rev-vdW-DF2 gives O at a subsurface interstitial site of Si-terminated ZrSi₂(021) (axes c < a < b, the most weakly bound atom of an adsorbed layer of 4.9 O atoms/nm² (3 per cell), with the others left on the surface, most stable site up to 2.58 Å deep) a maximum host displacement Δr_max due to all O atoms in the cell of 0.50 Å and a host deformation energy E_def (per cell, all O atoms combined) of 1.46 eV.

rev-vdW-DF2 gives subsurface oxygen occupying an interstitial position in Ir(100) (areal oxygen concentration 1.7 nm⁻², lowest-energy configuration with the atom 2.15–4.3 Å below the surface) (remark: the real surface reconstructs, unlike this one) a maximum host-atom displacement of 0.38 Å and a strain energy in the host matrix of 2.38 eV.